First-principles data

DFT (LDA) predicts that Sc2CuIn (P4/mmm, no. 123) (under 1 GPa pressure) has a calculated bandgap energy of 0.00 eV.

DFT-PBEsol predicts that Pt9Al2In (P-3m1) has a density of 17.73 g/cm³, a mean nearest-neighbour distance of 2.733 Å, an a-axis lattice constant of 5.545 Å, a cell length c of 6.767 Å and a ⟨d⟩ from the In site to its 12 NNs of 2.791 Å.

mBEEF gives YTi2Ge2 (I4/mmm) a mean atomic volume of 19.0 Å³ per atom.

DFT-HSE06 predicts that HgZn3S2Se2 (Pm, no. 6) (+2% uniaxial deformation along [100]) has a calculated min. direct gap of 1.732 eV, an energy relative to the unstrained structure of 2.840 meV/atom and an applied uniaxial stress (σ > 0 for tension) of 1.987 GPa.